Crystal, Space group, Case, Theory, Remark, Result
trigonal Co-Cu-Sn-Bi compound CoCuSnBi(11-20), "P3m1, no. 156", thickness t = 8.1 Å, BEEF-vdW, -, WF 4.56 eV
B2 CoSi, -, "Al dopant on a Co site (Al_Co), 1 of 16 replaced", N12, -, electronic density of states near the Fermi level (within about 0.4 eV) 0.831 states/eV per atom; total spin moment per cell 0.001 μB; maximum atom-resolved spin moment 0.000 μB
orthorhombic Cd3HgS4 (cadmium mercury sulfide), "Amm2, no. 38", -, PET-OMat-S (machine-learned potential), -, isotropic shear modulus μ (Hill approximation) 17.65 GPa; E_Hill 47.60 GPa; Poisson's ratio (Voigt–Reuss–Hill average) 0.348; longitudinal sound velocity vl (polycrystalline) 3.802 km s⁻¹; polycrystalline transverse sound velocity 1.834 km s⁻¹; Debye temperature ΘD from the average sound velocity 206.3 K
tetragonal Ru-Ni-Cu compound Ru2Ni2Cu(110), "I4/mmm, no. 139", thickness t = 7.4 Å, DFT (PBEsol), -, WF 4.97 eV
orthorhombic CoTeO3, "Pnma, no. 62", -, DFT (r2SCAN), not the ground state, computed E_gap 1.43 eV
orthorhombic Hf3Se (hafnium selenide), "Cmcm, no. 63", "Zr dopant on a Hf site (Zr_Hf) (15-fold site), 1 of 18 replaced", DFT (r2SCAN), -, a-axis length 3.572 Å; lattice parameter b 10.24 Å; c 8.765 Å; ⟨d⟩ from the doped site to its 15 NNs 3.256 Å; per-atom volume change ΔV/V0 0.156 %
rhombohedral CsK2Au3Sb2 (cesium potassium gold antimonide), "R-3m, no. 166", "Na dopant on a Cs site (Na_Cs), 1 of 4 replaced", DFT (r2SCAN), -, a-axis length 6.399 Å; c 22.01 Å; ⟨d⟩ from the doped site to its 18 NNs 4.173 Å; per-atom volume change ΔV/V0 -0.131 %
hexagonal Ti-Ni-Al compound TiNi2Al, "P63/mmc, no. 194", "Tl dopant on an Al site (Tl_Al), 1 of 8 replaced", hybrid DFT (HSE06), -, electronic density of states near the Fermi level (within about 0.4 eV) 0.494 states/eV per atom